Computed values

A surface Co atom (bonded to 7 Si, and to N of the adsorbate; 0.6 Å below the adsorbate-free surface's top heavy atom) beside intact adsorbed N2O on clean CoSi₂(111) with the surface stacking sequence Si/Co/Si (surface coverage 0.91 nm⁻²) was studied in r2SCAN+rVV10 (remark: at best metastable, as a reacted form is lower), where its minimum bond distance r_min(Co–Si) equals 2.28 angstrom, its largest bond length d(Co–Si) equals 2.38 angstrom and its substrate–adsorbate bond distance d(Co–N) equals 1.88 angstrom.